Simulation summary

Task: estimate the r²SCAN+rVV10 result for TlIn2GaCl6 (thallium indium gallium chloride) [No. 146].
Answer: distance to the next valence band 0.92 eV

Q: What does r²SCAN+rVV10 give for Sr2CeThP4 [P2/m]?
A: The distance to the next valence band is 0.00 eV.

Q: What does r²SCAN+rVV10 give for C16H12N2OS [No. 2]?
A: The distance to the next valence band is 0.15 eV.

Task: estimate the r2SCAN result for NaLiO (sodium lithium oxide) [No. 129].
Answer: distance to the next valence band 0.00 eV

Task: estimate the r²SCAN+rVV10 result for LiBaLaTe3 (lithium barium lanthanum telluride) [No. 63].
Answer: distance to the next valence band 0.00 eV

Task: estimate the r2SCAN result for Ag2TeF6 [No. 136].
Answer: distance to the next valence band 0.00 eV

Task: estimate the r2SCAN result for Sr3W5N12 (strontium tungsten nitride) [No. 230].
Answer: distance to the next valence band 0.00 eV

Task: estimate the r²SCAN+rVV10 result for Cs3SbS3 [No. 198].
Answer: distance to the next valence band 0.00 eV